CuYSb₂ [P4/nmm], cell and coordinates from the r²SCAN meta-GGA
functional: r2SCAN + Boltzmann transport with a constant relaxation time
remark: this method missed its lab check on Hall coefficients for a constant mean free path; the mean Hall coefficient's sign depends on the scattering that is assumed; so anisotropic that a polycrystal's value can lie far from the mean
ordinary weak-field Hall coefficient at 295 K (negative if electron-like) (field along a): -5.93 ×10⁻¹⁰ m³/C
ordinary weak-field Hall coefficient at 295 K (negative if electron-like) (field along c): 1.05 ×10⁻¹⁰ m³/C
ordinary weak-field Hall coefficient at 295 K (negative if electron-like) (averaged over directions): -3.61 ×10⁻¹⁰ m³/C

reaction Sn(SH)₃(g) + e⁻ → Sn(SH)₂⁺(g) + SH⁻(g) + e⁻
functional: r2SCAN-D4//ωB97X-D3(BJ)
remark: not checked against measurements
thermochemical threshold energy at 0 K: 7.85 eV

wurtzite Al0.75Sc0.25N with As on 2.08% of the anion sites, stress-free, one quasi-random Al36Sc12N47As cell, single domain
functional: DFT (LDA)
remark: not checked against measurements
piezoelectric constant e33: 2.39 C/m²
piezoelectric constant e31: -0.74 C/m²
piezoelectric constant e15: -0.28 C/m²
piezoelectric constant e31,f of a clamped film: -2.06 C/m²

reaction [In(H₂O)₆]³⁺ + C₇H₅N₂⁻ ⇌ [In(C₇H₆N₂)(OH)(H₂O)₄]²⁺ + H₂O in aqueous solution, ligand, in any protonation state: benzimidazole
functional: ωB97M-V/SMD//B3LYP-D4 with no outer waters
remark: this method missed its lab check; the method's mean absolute error on like measurements is 8.1 log units
log10 of the binding constant at 25 °C: 20.7
standard Gibbs energy of reaction at 25 °C: -118.4 kJ/mol